We ran r2SCAN with spin–orbit coupling on TbCoSi3 (space group I4mm) (remark: The undoped crystal's own electrons and holes change the coefficient by 10 μV/K or more up to 10²¹ per cm³ at 300 K, up to 10²¹ at 600 K and up to 10²¹ at 900 K, and the second set's often at heavier doping and lower temperature too. Those values, of which some even have their sign reversed, hang on the overlap, and on giving electrons and holes the same relaxation time) and found that its intrinsic thermopower at room temperature with a scattering rate proportional to the density of states is 8 uV/K, its intrinsic thermopower at 600 K with a scattering rate proportional to the density of states is 13 uV/K and its intrinsic thermopower at 900 K with a scattering rate proportional to the density of states is 11 uV/K. We ran HSE06 with spin–orbit coupling on BaNiC2 (space group No. 38) and found that its intrinsic thermopower at 600 K with a scattering rate proportional to the density of states is 520 uV/K and its intrinsic thermopower at 900 K with a scattering rate proportional to the density of states is 314 uV/K. We ran r2SCAN with spin–orbit coupling on LiMgAs (space group No. 216) and found that its intrinsic thermopower at 900 K with a scattering rate proportional to the density of states is -828 uV/K. We ran r2SCAN with spin–orbit coupling on Zr2Pt2InSb (space group No. 122) (remark: The undoped crystal's own electrons and holes change the coefficient by 10 μV/K or more up to 10¹⁹ per cm³ at 900 K, and the second set's often at heavier doping and lower temperature too. Those values hang on the gap, and on giving electrons and holes the same relaxation time. HSE06 gives these bands a gap of 1.16 eV) and found that its intrinsic thermopower at 600 K with a scattering rate proportional to the density of states is 105 uV/K and its intrinsic thermopower at 900 K with a scattering rate proportional to the density of states is -22 uV/K.